| compound | space group | system | theory | remark | defect formation energy [eV] |
|---|---|---|---|---|---|
| Ga$_{4}$Zn$_{3}$AuY$_{2}$ | #115 | neutral Ga-site vacancy (V$_\text{Ga}$) (site 3 of 3), vs. pure elements, 30 atoms/cell | PET-OMat-S (machine-learned potential) | - | 0.85 |
| VTa$_{2}$TiSi$_{8}$ | #5 | neutral H interstitial (H$_\text{i}$), vs. pure elements, 36 atoms/cell | MS0 | doubtful: it includes the strain energy of another functional's geometry | 1.43 |